First-principles data

| compound | space group | case | method | remark | result |
|---|---|---|---|---|---|
| tetragonal PtRh2YB | P4/mmm, no. 123 | constrained to the LaRh2PtB lattice | OFR2 | - | electronic DOS in a window of about ±0.2 eV centered on the Fermi energy 0.069 states/eV per atom |
| HgPdAu6 | I4/mmm | - | MS0 | doubtful | electronic DOS in a window of about ±0.2 eV centered on the Fermi energy 0.325 states/eV per atom |
| A15 Nb3Si | Pm-3n | +3% biaxial strain in the (001) plane | hybrid DFT (HSE06) | - | electronic DOS in a window of about ±0.2 eV centered on the Fermi energy 0.858 states/eV per atom |
| tetragonal Pd2ZrSr | P4/mmm, no. 123 | biaxially strained by -1.5% in the (001) plane | hybrid DFT (HSE06) | - | electronic DOS in a window of about ±0.2 eV centered on the Fermi energy 0.521 states/eV per atom; average electron speed at the Fermi level 4.895 10⁵ m/s; E_strained − E_unstrained 5.404 meV/atom; mean in-plane stress σ∥ (positive = tensile) -2.612 GPa |
| cubic SnPdPtMg | F-43m, no. 216 | constrained to the MgPtPdAl lattice | SCAN+rVV10 | - | electronic DOS in a window of about ±0.2 eV centered on the Fermi energy 0.299 states/eV per atom; average electron speed at the Fermi level 10.67 10⁵ m/s |
| L11 AgPd | R-3m, no. 166 | - | vdW-DF-cx | - | electronic DOS in a window of about ±0.2 eV centered on the Fermi energy 0.473 states/eV per atom; average electron speed at the Fermi level 6.625 10⁵ m/s |
| cubic AuRuHfMg | F-43m, no. 216 | constrained to the MgHfRuRh lattice | DFT-PBEsol | - | electronic DOS in a window of about ±0.2 eV centered on the Fermi energy 0.524 states/eV per atom; average electron speed at the Fermi level 5.580 10⁵ m/s; Drude ħω_p (rms average over x, y and z) 5.535 eV; ρ × λ (directional average) 10.24 10⁻¹⁶ Ω m² |
| orthorhombic SnNi2Zr2 | Cmmm, no. 65 | - | WC | - | electronic DOS in a window of about ±0.2 eV centered on the Fermi energy 0.646 states/eV per atom |
| cubic GaFe2Ge | Fm-3m, no. 225 | - | DFT-PBEsol | - | electronic DOS in a window of about ±0.2 eV centered on the Fermi energy 0.942 states/eV per atom; average electron speed at the Fermi level 2.826 10⁵ m/s; modulus of rigidity (Hill average) 88.04 GPa; modulus of elasticity (Hill average) 231.6 GPa; second-order elastic constant C11 322.3 GPa; second-order elastic constant C12 152.3 GPa |
| monoclinic In3ZnSr2 | Cm, no. 8 | - | optB88-vdW | - | electronic DOS in a window of about ±0.2 eV centered on the Fermi energy 0.359 states/eV per atom |
| tetragonal HfCaSb | P4/nmm, no. 129 | - | OFR2 | - | electronic DOS in a window of about ±0.2 eV centered on the Fermi energy 0.337 states/eV per atom |
| rhombohedral Ga5PSb4 | R3m, no. 160 | - | optB86b-vdW | - | electronic DOS in a window of about ±0.2 eV centered on the Fermi energy 0.038 states/eV per atom |